Relaxed structures from a DFT study of an ordered monolayer of the thiol C6H6S (R-SH → RS* + H*, R = phenyl, H* on a surface anion) on bare monoclinic HfO2(-111)

They can include metastable forms, forms that only their symmetry keeps from distorting, and reference structures, such as a clean host or a free molecule. Many lattices were held, and may come from another functional. Learned potentials proposed many of the starting structures, and made any amorphous part.

A slab (12 C, 12 H, 12 Hf, 24 O and 2 S atoms), relaxed in rev-vdW-DF2 with the first 12 atoms held:
62
Lattice="6.2653 3.6776 0 -5.6051 3.6776 0 0 0 36" pbc="T T F"
O -3.946 3.174 1
O 4.985 4.093 1.448
O -1.22 4.177 1.553
Hf -2.428 2.306 1.904
O 2.559 4.306 1.949
O 1.771 1.988 2.135
Hf 3.791 2.556 2.16
Hf 0.645 3.773 2.445
Hf -5.026 3.994 2.425
O 0.221 5.776 2.943
O -0.571 2.208 3.154
O -3.358 3.061 3.492
O 3.73 2.89 4.133
O 1.037 3.858 4.508
O 0.226 0.268 4.739
Hf -0.116 5.703 5.039
O -1.392 4.101 5.205
Hf -0.294 2.261 5.305
Hf -3.342 3.507 5.482
O -2.229 1.671 5.558
Hf 2.769 3.774 5.762
O 1.765 1.822 6.047
O 1.623 5.609 6.303
O 4.504 2.871 6.628
O -0.252 2.717 7.33
O -3.019 3.578 7.612
O 2.383 3.664 7.837
Hf 1.451 1.723 8.192
Hf 2.043 5.666 8.423
Hf 4.512 3.203 8.602
O -5.36 3.778 8.551
O -2.209 1.497 8.931
Hf -1.314 3.516 8.926
O 0.122 5.078 8.86
O -2.36 5.372 9.224
O 0.366 2.559 9.849
H 0.293 2.05 10.679
S -3.002 2.808 10.957
H 2.337 2.114 11.189
S -0.448 5.922 11.525
H 0.913 6.008 11.465
C 2.066 1.651 12.136
C -3.478 3.933 12.266
H -1.639 1.161 12.8
H 1.672 3.539 13.089
C 1.713 2.454 13.225
C -0.656 6.424 13.231
C -3.749 3.368 13.526
C 4.681 4.072 13.579
H 2.548 5.96 13.641
H -0.443 4.388 13.924
C -0.611 5.428 14.216
C 1.459 1.885 14.472
C -4.061 4.175 14.618
C 4.476 4.402 14.921
H -1.986 1.764 15.194
H 1.205 2.517 15.327
H -4.269 3.71 15.585
C -0.811 5.768 15.553
C 4.535 3.417 15.908
H -0.782 4.988 16.319
H 4.373 3.681 16.956
